tetragonal Fe$_4$RhGe (space group P4/mmm, #123), (103) slab
functional: DFT-r2SCAN
surface energy per unit area: 1.96 J/m^2

rhombohedral Na$_5$Pd$_2$Tl$_5$ (space group R$\bar{3}$m, #166), (10$\bar{1}$4) slab
functional: DFT-r2SCAN
remark: perhaps lowered by a distortion
surface energy per unit area: 0.44 J/m^2

rhombohedral LiMg$_6$ (space group R$\bar{3}$, #148), (11$\bar{2}$0) slab
functional: DFT-r2SCAN
surface energy per unit area: 0.71 J/m^2

MnCoAl2 (space group I4/mmm), (111) surface
functional: DFT-r2SCAN
surface energy per unit area: 1.91 J/m^2

tetragonal Cd$_5$TeS$_4$ (space group I$\bar{4}$, #82), (130) slab
functional: DFT-r2SCAN
surface energy per unit area: 0.52 J/m^2

tetragonal MgBeSn$_2$P$_4$ (space group I$\bar{4}$, #82), (114) slab
functional: DFT-r2SCAN
remark: may be polar
surface energy per unit area: 0.91 J/m^2

orthorhombic TiMoB$_2$ (space group Amm2, #38), (001) slab
functional: DFT-r2SCAN
surface energy per unit area: 3.46 J/m^2

monoclinic Y$_4$Mg$_3$Ir$_2$ (space group P2/m, #10), (20$\bar{1}$) slab
functional: DFT (LDA)
surface energy per unit area: 0.92 J/m^2

trigonal NaFeAlH$_6$ (space group P312, #149), (0001) slab, non-spin-polarized
functional: r²SCAN+rVV10
surface energy per unit area: 0.56 J/m^2

wolframite-type InTaO$_4$, (11$\bar{1}$) slab
functional: r²SCAN+rVV10
surface energy per unit area: 1.29 J/m^2

CaLaMgTaO6 (space group P21), (111) surface
functional: DFT-r2SCAN
surface energy per unit area: 1.36 J/m^2

Sc4O (space group Cmce), (010) surface
functional: r²SCAN+rVV10
surface energy per unit area: 1.45 J/m^2